* ZrTe6Cl6 in Pbcm: r²SCAN+rVV10 mean Bader charge (Zr) 2.44 e, mean Bader charge (Te) 0.26 e, mean Bader charge (Cl) -0.67 e
* Fe-Ir-Pd compound FeIrPd in P4/nmm: DFT-r2SCAN mean Bader charge (Fe) 0.74 e, mean Bader charge (Ir) -0.41 e, mean Bader charge (Pd) -0.33 e
* HfCoNiSn in F-43m: DFT-r2SCAN mean Bader charge (Hf) 1.47 e, mean Bader charge (Co) -0.64 e, mean Bader charge (Ni) -0.73 e, mean Bader charge (Sn) -0.10 e
* Y₂Pd₉Sb₃ (yttrium palladium antimonide) in C2/c: DFT-r2SCAN mean Bader charge (Y) 1.83 e, mean Bader charge (Pd) -0.52 e, mean Bader charge (Sb) 0.34 e
* TlPa(BO₃)₂ in C2/c: DFT-r2SCAN mean Bader charge (Tl) 0.83 e, mean Bader charge (Pa) 3.11 e, mean Bader charge (B) 2.42 e, mean Bader charge (O) -1.46 e
* Au₄Si (gold silicide) in C222₁: DFT-r2SCAN mean Bader charge (Au) -0.24 e, mean Bader charge (Si) 0.97 e
* RbK2ScI6 in R3: r²SCAN+rVV10 mean Bader charge (Rb) 0.82 e, mean Bader charge (K) 0.84 e, mean Bader charge (Sc) 1.84 e, mean Bader charge (I) -0.72 e
* La-Pt-Zn compound LaPt₃Zn₂ in P6/mmm: DFT-r2SCAN mean Bader charge (La) 1.71 e, mean Bader charge (Pt) -0.85 e, mean Bader charge (Zn) 0.41 e
* CaIrPtAl2 in P4/nmm: DFT-r2SCAN mean Bader charge (Ca) 1.45 e, mean Bader charge (Ir) -2.19 e, mean Bader charge (Pt) -3.12 e, mean Bader charge (Al) 1.93 e
* FePd15Sn4 in P4/mmm: DFT-r2SCAN mean Bader charge (Fe) 0.86 e, mean Bader charge (Pd) -0.29 e, mean Bader charge (Sn) 0.87 e
* WO3 in Cmcm: DFT-r2SCAN mean Bader charge (W) 3.19 e, mean Bader charge (O) -1.06 e
* ZrVAs (zirconium vanadium arsenide) in Pnma: DFT-r2SCAN mean Bader charge (Zr) 1.30 e, mean Bader charge (V) 0.50 e, mean Bader charge (As) -1.80 e
* Ti-Fe-Ir-Sn compound TiFeIrSn in F4̄3m: DFT-r2SCAN mean Bader charge (Ti) 1.43 e, mean Bader charge (Fe) -0.11 e, mean Bader charge (Ir) -1.69 e, mean Bader charge (Sn) 0.37 e
* Zr₅S₈ (zirconium sulfide) in C2/m: DFT-r2SCAN mean Bader charge (Zr) 1.96 e, mean Bader charge (S) -1.23 e
* La-Cu-Sn compound La₄Cu₂Sn₅ in C2/m: DFT-r2SCAN mean Bader charge (La) 1.38 e, mean Bader charge (Cu) -0.44 e, mean Bader charge (Sn) -0.92 e
* Ti-Mo-Al compound Ti₃MoAl in Cmcm: DFT-r2SCAN mean Bader charge (Ti) 0.76 e, mean Bader charge (Mo) -1.57 e, mean Bader charge (Al) -0.72 e
* Ca₂GeS₃ in Immm: DFT-r2SCAN mean Bader charge (Ca) 1.51 e, mean Bader charge (Ge) 0.90 e, mean Bader charge (S) -1.31 e
* Y₄PdGe₈ (yttrium palladium germanide) in Pmm2: DFT-r2SCAN mean Bader charge (Y) 1.67 e, mean Bader charge (Pd) -0.98 e, mean Bader charge (Ge) -0.71 e
* Ta5Pd2 in I4/mmm: DFT-r2SCAN mean Bader charge (Ta) 0.33 e, mean Bader charge (Pd) -0.82 e
* CaPd₃O₄ (calcium palladium oxide) in Pm3̄n: DFT-r2SCAN mean Bader charge (Ca) 1.59 e, mean Bader charge (Pd) 0.83 e, mean Bader charge (O) -1.02 e
* K₂Zr(BO₃)₂ in R3̄m: DFT-r2SCAN mean Bader charge (K) 0.86 e, mean Bader charge (Zr) 2.75 e, mean Bader charge (B) 2.41 e, mean Bader charge (O) -1.55 e
* K₂BrCl in R3̄m: r²SCAN+rVV10 mean Bader charge (K) 0.84 e, mean Bader charge (Br) -0.83 e, mean Bader charge (Cl) -0.85 e
* AgCr₃O₉ (silver chromium oxide) in C222₁: r²SCAN+U mean Bader charge (Ag) 0.98 e, mean Bader charge (Cr) 2.16 e, mean Bader charge (O) -0.83 e
* Hf-Ir-Au compound HfIrAu in I4mm: DFT-r2SCAN mean Bader charge (Hf) 1.87 e, mean Bader charge (Ir) -1.09 e, mean Bader charge (Au) -0.78 e
* Ca₅Bi₂As (calcium bismuth arsenide) in Pnma: r²SCAN+rVV10 mean Bader charge (Ca) 1.33 e, mean Bader charge (Bi) -2.09 e, mean Bader charge (As) -2.15 e
* Hf-Rh-Ga compound HfRh₃Ga₂ in P3̄m1: DFT-r2SCAN mean Bader charge (Hf) 1.73 e, mean Bader charge (Rh) -0.89 e, mean Bader charge (Ga) 0.46 e
* Ti-Mn-Fe compound Ti₂MnFe in Fm3̄m: DFT-r2SCAN mean Bader charge (Ti) 1.11 e, mean Bader charge (Mn) -0.98 e, mean Bader charge (Fe) -1.24 e
* Ba-Sr-Ga compound BaSrGa₃ in Cmcm: DFT-r2SCAN mean Bader charge (Ba) 1.10 e, mean Bader charge (Sr) 1.38 e, mean Bader charge (Ga) -0.83 e
* Sr-La-Pt compound SrLaPt₁₀ in Pmmm: DFT-r2SCAN mean Bader charge (Sr) 1.48 e, mean Bader charge (La) 1.81 e, mean Bader charge (Pt) -0.33 e
* Mn3Au5 in C2/m: DFT-r2SCAN mean Bader charge (Mn) 1.01 e, mean Bader charge (Au) -0.61 e
* Pt-Tl compound Pt₃Tl₂ in P6₃/mmc: DFT-r2SCAN mean Bader charge (Pt) -0.36 e, mean Bader charge (Tl) 0.55 e
* Sc-Zr-Al compound ScZr₂Al₆ in P6/mmm: DFT-r2SCAN mean Bader charge (Sc) 1.35 e, mean Bader charge (Zr) 1.07 e, mean Bader charge (Al) -0.58 e